YAg₅ (F-43m, cubic), substitutional Pt on the Ag site (6-fold site), 1 out of 20; PET-OMat-S (machine-learned potential); ΔE_sub: -0.9 eV
MgPb₂S₂Se (P3m1, trigonal), substitutional Cl on the Se site, 1 out of 4; HSE06 (remark: doubtful: it includes the strain energy of another functional's geometry); ΔE_sub: 0.0 eV
Mg₂AgF₅ (Cmcm, orthorhombic), substitutional Br on the F site (site 3 of 3), 1 out of 30; r²SCAN; ΔE_sub: 3.4 eV
InGa5As4Sb2 (Pmm2), Ge substituting for Ga (site 3 of 5), 1 in 10; r²SCAN+SOC (remark: doubtful: it includes the strain energy of another functional's geometry); ΔE_sub: 1.4 eV
Ru₄Cu₃O₁₂ (Im-3, cubic), substitutional S on the O site, 1 out of 24; r²SCAN+D3(BJ)-ATM (remark: doubtful: it includes the strain energy of another functional's geometry); ΔE_sub: 2.5 eV
Cu4CrSe4 (I-42m), Mo substituting for Cr, 1 in 4; PET-OMat-S (machine-learned potential); ΔE_sub: 0.6 eV
CaPtF₆ (R-3, rhombohedral), substitutional Cd on the Ca site, 1 out of 4; SG4; ΔE_sub: 5.5 eV
NbWV₂O₈ (Cm, monoclinic), substitutional Cl on the O site (site 4 of 8), 1 out of 24; HSE06 (remark: doubtful: it includes the strain energy of another functional's geometry); ΔE_sub: 3.6 eV
Al₄As₃Sb (Cm, monoclinic), substitutional Ga on the Al site (site 3 of 6), 1 out of 24; LDA (remark: doubtful: it includes the strain energy of another functional's geometry); ΔE_sub: 0.4 eV
Ta₂MoMn (P4/mmm, tetragonal), substitutional Zr on the Ta site, 1 out of 16; N12 (remark: doubtful: it includes the strain energy of another functional's geometry); ΔE_sub: 0.5 eV
MoSi7C8 (I-4m2), B substituting for Si (site 1 of 2), 1 in 14; r²SCAN; ΔE_sub: 1.0 eV
Zn₂In₃AlO₈ (R-3m, rhombohedral), substitutional Pb on the In site, 1 out of 6; N12 (remark: doubtful: it includes the strain energy of another functional's geometry); ΔE_sub: 2.8 eV
SrPdAgGe₂ (I-4m2, tetragonal), substitutional Ga on the Ge site, 1 out of 10; r²SCAN+D3(BJ); ΔE_sub: 0.0 eV
Fe₂Rh₆B (Fm-3m, cubic), substitutional Al on the B site, 1 out of 4; r²SCAN; ΔE_sub: 3.5 eV
C15 TiCo₂, substitutional Na on the Ti site, 1 out of 8; HSE06 (remark: doubtful: it includes the strain energy of another functional's geometry); ΔE_sub: 3.0 eV
Rb₂MnBr₄ (I4/mmm, tetragonal), substitutional Sr on the Rb site, 1 out of 8; PBEsol; ΔE_sub: 0.1 eV
CuGa₃As₂Te₂ (P-4m2, tetragonal), substitutional Bi on the As site, 1 out of 8; HSE06 (remark: doubtful: it includes the strain energy of another functional's geometry); ΔE_sub: 1.1 eV
Ir₃NiSi₂ (P-4m2, tetragonal), substitutional Ge on the Si site, 1 out of 8; PET-OMat-S (machine-learned potential); ΔE_sub: 1.3 eV
TiNb₄WC₄ (P-1, triclinic), substitutional Hf on the Ti site, 1 out of 4; r²SCAN+SOC (remark: doubtful: it includes the strain energy of another functional's geometry); ΔE_sub: 0.2 eV
InGeO₃ (P-31m, trigonal), substitutional As on the Ge site, 1 out of 6; vdW-DF3-opt2; ΔE_sub: 1.9 eV
ScIn₃Ga₄N₈ (Pm, monoclinic), substitutional O on the N site (site 8 of 8), 1 out of 16; PBEsol; ΔE_sub: -1.6 eV
Ti2Mo3Si3 (C2/c), Ag substituting for Ti, 1 in 8; PET-OMat-S (machine-learned potential); ΔE_sub: 2.5 eV
MgCdZnSe₃ (Imm2, orthorhombic), substitutional Al on the Zn site, 1 out of 5; HSE06 (remark: doubtful: it includes the strain energy of another functional's geometry); ΔE_sub: 1.1 eV
Ba5InGa2 (Fmmm), Zn substituting for Ga, 1 in 8; HSE06; ΔE_sub: 0.5 eV